Computed values

Ta-Ni compound TaNi5 (F-43m), Fe_Ni (16-fold site), 1/20 substitution
functional: HSE
density of states within about 0.4 eV of the Fermi level: 0.439 states/eV per atom
spin polarisation near the Fermi level: -18.74 %
net spin moment of the cell: 12.25 μB
largest spin moment on one atom: 3.499 μB

titanium vanadium aluminum nitride (Ti5V3Al2N6) (P3m1)
functional: r²SCAN+rVV10
remark: doubtful: the cells may be in different spin or electronic states, so their differences needn't come from the stated change
density of states within about 0.4 eV of the Fermi level: 0.517 states/eV per atom

manganese gallium germanide (MnGaGe) (P4/nmm)
functional: HSEsol
density of states within about 0.4 eV of the Fermi level: 0.322 states/eV per atom
spin polarisation near the Fermi level: -26.60 %
largest spin moment on one atom: 3.398 μB
observed: ordered moment = 1.66 μB (Cu2Sb type, for Mn, M(I) site)

Sc-Ti-Co compound ScTi2Co3 (P4/mmm), Fe_Co (13-fold site), 1/12 substitution
functional: GGA-PBEsol
density of states within about 0.4 eV of the Fermi level: 0.907 states/eV per atom
spin polarisation near the Fermi level: 9.06 %
net spin moment of the cell: 4.909 μB
largest spin moment on one atom: 0.607 μB

strontium thallium arsenide (SrTl2As2) (C2/m)
functional: r²SCAN
density of states within about 0.4 eV of the Fermi level: 0.097 states/eV per atom

zirconium aluminum carbide (Zr4AlC3) (P63/mmc), V_C⁰ (site 1 of 2), 48-atom supercell
functional: v2-sregTM
density of states within about 0.4 eV of the Fermi level: 0.311 states/eV per atom

La-Fe-Al compound LaFe5Al7 (C2)
functional: TM
density of states within about 0.4 eV of the Fermi level: 0.625 states/eV per atom
spin polarisation near the Fermi level: -18.77 %
largest spin moment on one atom: 2.147 μB

manganese iridium nitride (Mn2IrN) (P-6m2), Zn_Mn, 1/18 substitution
functional: r²SCAN
remark: doubtful: the cells may be in different spin or electronic states, so their differences needn't come from the stated change
density of states within about 0.4 eV of the Fermi level: 0.534 states/eV per atom
net spin moment of the cell: 30.25 μB

Co-Ni compound Co13Ni3 (Amm2), V_Co⁰ (site 4 of 7), 32-atom supercell
functional: GGA-PBEsol
density of states within about 0.4 eV of the Fermi level: 0.996 states/eV per atom
spin polarisation near the Fermi level: -58.14 %
net spin moment of the cell: 44.65 μB
largest spin moment on one atom: 1.721 μB

Ti-Pt-Ga compound Ti3Pt2Ga (P4/mmm), V_Ga⁰, 24-atom supercell
functional: HSE
density of states within about 0.4 eV of the Fermi level: 0.727 states/eV per atom

Ba2Sr2Cu (P4/mmm), Au substituting for Cu, 12.5% Au
functional: v2-sregTM
density of states within about 0.4 eV of the Fermi level: 1.136 states/eV per atom

Co-Ni-Cu compound CoNi3Cu3 (R3m)
functional: AM05
density of states within about 0.4 eV of the Fermi level: 1.012 states/eV per atom
spin polarisation near the Fermi level: -55.72 %
largest spin moment on one atom: 1.629 μB

Sr2PtZn3Ge4 (P-4m2), neutral Ge-on-Zn antisite (5-fold site), 30-atom cell
functional: r²SCAN
density of states within about 0.4 eV of the Fermi level: 0.289 states/eV per atom

Y-Rh-Ga compound Y6Rh5Ga (C2/m)
functional: HSE
density of states within about 0.4 eV of the Fermi level: 0.432 states/eV per atom

scandium rhodium gallium boride (Sc2Rh5GaB2) (P4/mbm), B_Ga⁰, 40-atom supercell
functional: GAM
density of states within about 0.4 eV of the Fermi level: 0.333 states/eV per atom

copper platinum fluoride (CuPtF6) (R-3)
functional: MVS
density of states within about 0.4 eV of the Fermi level: 0.349 states/eV per atom
spin polarisation near the Fermi level: -99.84 %
largest spin moment on one atom: 0.814 μB

Ti2GaC MAX phase (P63/mmc)
functional: HISS
density of states within about 0.4 eV of the Fermi level: 0.247 states/eV per atom

Ti2SnS2SeTe3 (P1)
functional: rev-vdW-DF2
density of states within about 0.4 eV of the Fermi level: 0.473 states/eV per atom
energy of mixing from Ti3S2SeTe3 and Sn3S2SeTe3 in the R3 structure: 26.82 meV/atom

TaTi7Si7Ge (Pm)
functional: HSE
density of states within about 0.4 eV of the Fermi level: 0.405 states/eV per atom

Mo-Cr compound Mo4Cr3 (I4/mmm), Fe_Cr (8-fold site), 1/15 substitution
functional: r²SCAN
density of states within about 0.4 eV of the Fermi level: 0.724 states/eV per atom
spin polarisation near the Fermi level: 3.47 %
net spin moment of the cell: 2.723 μB
largest spin moment on one atom: 2.607 μB

Sc4PdAu2Ga (R-3m), In substituting for Ga, 1 in 4
functional: WC
density of states within about 0.4 eV of the Fermi level: 0.773 states/eV per atom

Ca-Ir-Rh compound Ca2IrRh3 (R-3m), V_Ir⁰, 24-atom supercell
functional: optB88-vdW
remark: doubtful: the average over energy may be far from the value at the Fermi level itself, and can even change the other way
density of states within about 0.4 eV of the Fermi level: 1.006 states/eV per atom

Ag-Al compound Ag5Al (Pmmn), V_Ag⁰ (site 1 of 3), 24-atom supercell
functional: HSE
density of states within about 0.4 eV of the Fermi level: 0.262 states/eV per atom

L12 PdCu3, As_Cu, doped with 3.7% arsenic
functional: GGA-PBEsol
density of states within about 0.4 eV of the Fermi level: 0.329 states/eV per atom

GaAlIn4P3Sb3 (Pmm2)
functional: GGA-PBEsol
density of states within about 0.4 eV of the Fermi level: 0.028 states/eV per atom
shear modulus (Hill average): 28.85 GPa
Young's modulus (Hill average): 73.96 GPa
highest zone-centre vibration of the computed cell: 393.9 cm⁻¹
energy of mixing from GaAl5P3Sb3 and GaIn5P3Sb3 in the Pmm2 structure: -4.706 meV/atom
Poisson's ratio (Hill average): 0.282

TiS (P-6m2), Sc substituting for Ti, 1 in 18
functional: HSE
density of states within about 0.4 eV of the Fermi level: 0.196 states/eV per atom

Y-Sc-Ti-Pt compound YSc2Ti3Pt3 (Amm2)
functional: HSE
density of states within about 0.4 eV of the Fermi level: 0.529 states/eV per atom

Au-In-Sn compound AuInSn (P42/mmc), Mg_Sn, 1/8 substitution
functional: GGA-PBEsol
density of states within about 0.4 eV of the Fermi level: 0.361 states/eV per atom

Ni-Pd-Au-Zn compound Ni2Pd3AuZn6 (I4mm)
functional: GGA-PBEsol
remark: doubtful
density of states within about 0.4 eV of the Fermi level: 0.280 states/eV per atom

Sr-Pt-Ga-Al compound SrPt4Ga2Al (R-3m)
functional: DFT-LDA
density of states within about 0.4 eV of the Fermi level: 0.375 states/eV per atom

zirconium niobium molybdenum sulfide (ZrNb2MoS8) (P3m1), Mo_S⁰ (site 4 of 8), 36-atom supercell
functional: r²SCAN
remark: doubtful: a label or description may not fit the structure that was computed
density of states within about 0.4 eV of the Fermi level: 0.337 states/eV per atom
spin polarisation near the Fermi level: 20.93 %
net spin moment of the cell: 1.645 μB
largest spin moment on one atom: 1.865 μB

Ca-Ga-Al compound CaGa2Al (Pnma), Ga_Al⁰, 32-atom supercell
functional: GGA-PBEsol
density of states within about 0.4 eV of the Fermi level: 0.315 states/eV per atom